* aqueous [Cu(C6H18N4)(H2O)]²⁺, square pyramidal, doublet, ligand bound by 4 amine N; ligand, in any protonation state: triethylenetetramine: B3LYP-D4/C-PCM with no outer waters shortest Cu–N(amine) bond length 2.041 Å, longest Cu–N(amine) bond length 2.053 Å, r(Cu–O_water) 2.293 Å